DFT results

Formula & Symmetry & System & Functional & Remark & Result \\
\hline
cubic BAs & F-43m & shear plane (001), shear direction [110], remaining stresses zero & DFT-r2SCAN & - & change in volume when sheared to 21% strain 2.7 %; change in volume when sheared to 24.5% strain 4.1 %; change in volume when sheared to 26.2% strain 5.0 %; change in volume when sheared to 26.7% strain 5.4 %; change in volume when sheared to 27.1% strain 5.7 %; change in volume when sheared to 27.6% strain 6.1 % \\
Cu & Fm-3m & ordered Ir-for-Cu substitution (1 per 16 Cu sites), charge-neutral Cu$_{15}$Ir supercell (Im-3m) under uniaxial tensile stress along [110] & DFT-r2SCAN & - & volumetric strain at a tensile strain of 8.8% 1.5 %; volumetric strain at a tensile strain of 10% 1.4 % \\
hexagonal palladium silicide (Pd$_{2}$Si) & P-62m & Fe$_{2}$P-type phase, stretched in the [0001] direction under uniaxial stress conditions & DFT-r2SCAN & - & volumetric strain at a tensile strain of 1% 0.2 %; volumetric strain at a tensile strain of 2.5% 0.6 %; volumetric strain at a tensile strain of 5% 1.2 %; volumetric strain at a tensile strain of 7.5% 1.9 %; volumetric strain at a tensile strain of 10% 2.8 % \\
orthorhombic zirconium silicide (ZrSi$_{2}$) & Cmcm & C49 structure, axes c < a < b, in shear on (100) along [001], other stresses relaxed & DFT-r2SCAN & past the first instability in r2SCAN & change in volume when sheared to 14% strain 2.6 %; change in volume when sheared to 17.5% strain 3.9 %; change in volume when sheared to 21% strain 5.2 %; change in volume when sheared to 24.5% strain 6.7 %; change in volume when sheared to 28% strain 8.2 % \\